DFT results

clean As-terminated Si(001)-(2×1), neutral Ga atom on Si's site, A = 2.36 nm² per surface cell; r²SCAN+rVV10 (remark: this method missed its lab check; includes a rearrangement of the surface); ΔE(9→3) under a dimer row, negative when favorable: 0.15 eV